Calculated properties

Compound  Case  Method  Remark  ⁶⁷Zn quadrupole coupling constant (C_Q) [MHz]
amorphous InGaZnO$_4$ with a low mass density of 5.24 g cm⁻³  Zn atom (bonded to 4 O; 2.74 Å from the defect) at an O vacancy holding two H (charge 0; as two H on metals; the missing O was bonded to 1 In, 1 Ga and 1 Zn; nearest metals Ga at 1.7 Å, Zn at 1.8 Å, In at 2.7 Å, Zn at 2.8 Å and In at 3.5 Å)  HSE06 on r2SCAN geometries  such values missed their lab check; a learned potential made the glass  31.0